Simulation summary

formula  space group  case  functional  remark  ⁷Li A-tensor eigenvalue with the smallest absolute value [MHz]  intermediate-magnitude principal component of the ⁷Li HFC tensor [MHz]  ⁷Li principal hyperfine coupling constant of largest magnitude [MHz]
diamond cubic Si  Fd-3m  Au on Si's site next to interstitial Li, charge 0, spin 1, about C3v symmetry, nucleus: Li with 9 Si at 2.47 to 2.76 Å and 1 Au at 2.48 Å, part of the defect, 2.48 Å from the atom with the most spin  HSE06  the ground state is unsure  -1.40  -1.84  -1.84
MgO  Fm-3m  B on Mg's site next to Li on Mg's site, charge -1, spin 1/2, about Cs symmetry, nucleus: Li with 6 O at 2.06 to 2.18 Å and 1 B at 2.50 Å, part of the defect, 2.5 Å from the atom with the most spin  HSE06  -  1.98  2.49  4.83